Within r²SCAN, cubic Dy-Ni-Ga compound Dy$_3$Ni$_6$Ga$_2$ [Im$\bar{3}$m, no. 229] (remark: 4f levels left out) is found to have a calculated band gap of 0.00 eV. hexagonal Nb-Ir-Ga compound NbIrGa [P$\bar{6}$2m, no. 189] was studied in r²SCAN (remark: metallic, and in good metals electrons carry most of the heat), where its electronic thermal conductivity by Wiedemann Franz at 300 K equals 13 W/(m K), its bulk over shear modulus equals 2.19, its longitudinal sound speed equals 5.38 km/s, its transverse sound speed equals 2.87 km/s, its mean sound speed equals 3.20 km/s, its Debye temperature equals 383 K and its minimum lattice thermal conductivity equals 1.0 W/(m K). Within r2SCAN+U+rVV10, trigonal CsTlWCl$_6$ (cesium thallium tungsten chloride) [P312, no. 149] is found to have an electrons per atom (filled shells, Cl 3p) of 5.5 and a band centre from the valence band top (filled shells, Cl 3p) of -2.74 eV. Within r²SCAN, orthorhombic Cu$_4$GaGe (copper gallium germanide) [Cmcm, no. 63] is found to have a field gradient Vzz (Ga) of -7.45 ×10²¹ V/m², a field gradient's asymmetry (Ga) of 0.26, a quadrupole coupling size (Ga) of 30.8 MHz, a highest NQR line (Ga) of 15.6 MHz, a field gradient Vzz (Ge) of 5.29 ×10²¹ V/m² and a field gradient's asymmetry (Ge) of 0.50. EuRhF6 [Fm-3m] was studied in r²SCAN, where its mean electron mass equals 28.00 m_e. trigonal As1 Ga1 Se1 Si1 [P3m1, no. 156] was studied in r2SCAN+rVV10, where its electrons per atom (filled shells, As 4p) equals 3.5, its band centre from the valence band top (filled shells, As 4p) equals -3.43 eV, its electrons per atom (filled shells, Se 4p) equals 4.4 and its band centre from the valence band top (filled shells, Se 4p) equals -3.78 eV. Within r²SCAN, orthorhombic Ag-Au-Al compound Ag$_2$Au$_5$Al [Pbam, no. 55] is found to have a unscreened plasma energy of free electrons of 6.58 eV, a least unscreened plasma energy over polarisations of 6.01 eV, a plasmonic quality −ε1/ε2 at 633 nm of 1.5, a sunlight absorbed by an opaque piece of 21 %, a daylight through a 10 nm film of 37 % and a width of hyperbolic range of 0.00 eV. Within r²SCAN, Nd2(CN2)3 [C2/m] is found to have a distance to the next valence band of 0.37 eV. monoclinic Ag2 C2 O6 Zn1 [C2/m, no. 12] was studied in r²SCAN, where its energy above hull equals 73 meV/atom, its cohesive energy equals 4.70 eV/atom and its density equals 5.44 g/cm³. orthorhombic Pd-Au-Zn compound PdAu$_5$Zn$_6$ [Cmmm, no. 65] was studied in r²SCAN, where its colour CIELAB (L*) equals 86, its colour CIELAB (a*) equals 10, its colour CIELAB (b*) equals 13 and its colour CIELAB (C*) equals 17. monoclinic Mn-Al compound MnAl$_2$ [C2/c, no. 15] was studied in r²SCAN, where its calculated band gap equals 0.00 eV. monoclinic Hf-Cr-Co compound Hf$_2$Cr$_3$Co [C2/m, no. 12] was studied in r²SCAN, where its elastic constant (C46) equals 14.4 GPa.